Computed values

formula & system & functional & remark & ionization potential [eV] \\
\hline
CdZnCl$_4$ & 2D form & DFT-PBE & - & 7.88 \\
WMoO$_6$ & 2D form, uniaxial strain ε$_{xx}$ = -2.4%, x ∥ shortest lattice vector & DFT-PBEsol & doubtful & 8.23 \\
Bi2Sb4Se6Te3 & sheet, +2.4% biaxial strain in its plane & DFT-PBE & - & 5.69 \\
BiInSb$_4$Te$_9$ & 2D form, -1.6% equibiaxial in-plane strain & DFT-PBE & doubtful: the k-points may have missed a band edge, or a crossing of bands & 4.69 \\
PbS & 2D form & PBE0@PBE & - & 5.04 \\
TiSnS$_4$ & 2D form, +2% equibiaxial in-plane strain & DFT-PBE & - & 6.58 \\
MoTe$_2$ & 2D form & DFT-PBEsol & - & 4.97 \\
CdPbO$_2$ & 2D form, -2% equibiaxial in-plane strain & PBE+D3 & doubtful & 3.99 \\
Ti$_2$N$_2$FBr & 2D form & RPBE & doubtful & 6.29 \\
SbInSe$_2$Te & 2D form, +2% equibiaxial in-plane strain & revPBE+D3(BJ) & doubtful & 5.15 \\
GaGe$_2$SbS$_5$ & 2D form, in the unit cell of ScGe$_2$SbS$_5$ & DFT-HSE06 & doubtful & 5.48 \\
ZrSe$_2$ & 2D form & DFT-r2SCAN & - & 6.01 \\
MoSTe & sheet & DFT-r2SCAN & doubtful & 4.53 \\
SbTaC$_2$ & 2D form & HSEsol & doubtful & 6.64 \\
HfSeO & 2D form, +0.5% equibiaxial in-plane strain & DFT-PBEsol & doubtful & 3.63 \\
NiCl2 & sheet & HSEsol & - & 7.97 \\
Sb$_2$S$_3$ & 2D form & MS2 & - & 5.89 \\
Mo$_2$SSe$_3$ & 2D form & DFT-r2SCAN & doubtful & 5.85 \\
SnZnSSe & 2D form, uniaxially strained in-plane by +1%, normal to a shortest lattice vector & DFT-HSE06 & doubtful & 5.23 \\
HfTiS4 & sheet, on the lattice of HfTiSe4 & DFT-HSE06 & - & 6.97 \\
Sb$_3$GaSe$_4$Te$_2$ & 2D form, +3% equibiaxial in-plane strain & RPBE+D3 & doubtful & 4.70 \\
AlN & 2D form & rev-vdW-DF2 & - & 5.47 \\
BiSbSeTe$_2$ & 2D form & DFT-r2SCAN & doubtful & 5.91 \\
GeBi2SeTe3 & sheet & DFT-PBE & doubtful & 5.16 \\
WTe$_2$ & 2D form & SCAN & - & 4.82 \\
SnSiS$_2$Se$_2$ & 2D form, in the unit cell of SnGeS$_2$Se$_2$ & DFT-PBE & doubtful & 6.23 \\
InSe & 2D form, -0.5% equibiaxial in-plane strain & vdW-DF-cx & - & 6.15 \\
MnCl$_2$ & 2D form & revPBE & not the ground state & 6.42 \\
TlGaSeTe & sheet & DFT-PBE & doubtful & 5.12 \\
GeSb2Te4 & sheet, +0.5% uniaxial strain in its plane, at right angles to a shortest lattice vector & DFT-PBEsol & doubtful & 4.53 \\
PbBr$_2$ & 2D form & DFT-PBE & - & 7.02 \\
Zr$_3$S$_5$Se & 2D form & optB88-vdW & doubtful & 6.26 \\